Computed values

At the hybrid DFT (HSE06) level, NaLaRuH6 in F-43m, #216 (+4.5% shear, axes [001] and [110]) shows a calculated E_g of 3.68 eV.

At the hybrid DFT (HSE06) level, Mg2Hg2ZnS5 in R3m, #160 shows a calculated E_g of 1.49 eV.

At the GW (G0W0 from r2SCAN) level, SnGeSe3 in P21/c, #14 shows a calculated E_g of 1.74 eV.

According to M06-SX, AgGaI4 in I-4, #82 has a calculated E_g of 3.67 eV.

At the HISS level, AgInSn in Pmc21 shows a calculated E_g of 0.00 eV.

According to HISS+SOC, K2AgNbO4 in I-4, #82 has a calculated E_g of 4.47 eV.

According to r2SCAN0, InGa3P4 in P3m1, #156 (-1.2% biaxial strain parallel to (10-10)) has a calculated E_g of 2.48 eV.

According to DFT (LDA), CsIrS2 in R3m, #160 has a calculated E_g of 1.16 eV.

At the PBEsol+SOC level, Pt2Ag3 in R-3m, #166 shows a calculated E_g of 0.00 eV.

According to hybrid DFT (HSE06), Fr2RbBiF6 in Fm-3m has a calculated E_g of 5.93 eV.

At the evGW@r2SCAN level, SrGaPO in P3m1, #156 shows a calculated E_g of 3.20 eV.

At the DFT (LDA) level, Be2Sn2P3As in C2 (-2.4% biaxial strain in the (001) plane) shows a calculated E_g of 0.62 eV.

At the PBEsol+D3(BJ) level, SrCaSF2 in I4mm, #107 (SL with (m, n) = (1, 1)) shows a calculated E_g of 3.31 eV.

According to hybrid DFT (HSE06), LiVF6 in C2/m, #12 (-1.2% uniaxial strain parallel to [001]) has a calculated E_g of 4.94 eV.

According to hybrid DFT (HSE06), Cs3Au2Cl in Immm, #71 has a calculated E_g of 3.07 eV.

According to r2SCAN+rVV10, germanium difluoride (GeF2) in P212121, #19 has a calculated E_g of 4.43 eV.

According to r2SCANh, HgZn3SeTe3 in R3m, #160 has a calculated E_g of 0.79 eV.

According to DFT (LDA), In2H2I3Br in Fmm2, #42 has a calculated E_g of 1.05 eV.

At the DFT (r2SCAN) level, Li2InAlS2Se2 in C2, #5 shows a calculated E_g of 3.06 eV.

According to DFT (r2SCAN), TaRuBi in F-43m, #216 (lattice parameters set to TaRuSb values) has a calculated E_g of 0.94 eV.

According to DFT (r2SCAN), yttrium platinum borocarbide (YPt2B2C) in I4/mmm, #139 has a calculated E_g of 0.00 eV. When it is measured, the band gap is 0 eV (LuNi2B2C type, a metal, no gap).

According to DFT (LDA), PbZnSn2Se4 in C2/m, #12 has a calculated E_g of 0.00 eV.

At the HISS level, AlBNP in Pmm2 (-2.4% uniaxial strain along [001]) shows a calculated E_g of 0.00 eV.

According to TASK, Cu2CdSnS2TeSe in P1, #1 has a calculated E_g of 0.49 eV.